Crystal; System; Method; Remark; Quadrupole coupling C_Q of ¹¹⁵In [MHz]; Field-gradient asymmetry η
low-density non-crystalline InGaZnO4 (mass density 5.53 g/cm³); "In atom (with a share of the trapped electrons; neighbours O at 2.11, 2.13 and 2.41 Å; nearest metal Zn at 2.61 Å; 4.38 Å from the defect) at interstitial H (charge -1; as a hydroxyl; nearest metals Zn at 2.5 Å, Zn at 2.5 Å, Zn at 2.7 Å, Zn at 3.2 Å and Zn at 3.6 Å)"; HSE06 on r2SCAN geometries; "such values missed their lab check, which had only other elements; a learned potential made the glass; it may ionize in a larger cell; metals trap two of the electrons, and in HSE06 such forms are almost never as stable as charge +1; includes a lasting rearrangement of the glass; the sign means little, as η is near 1"; -435; 0.98